Calculated properties

tetragonal Fe$_2$As (space group P4/nmm, No. 129), (100) face, 5.5 Å film by DFT-LDA => work function 4.63 eV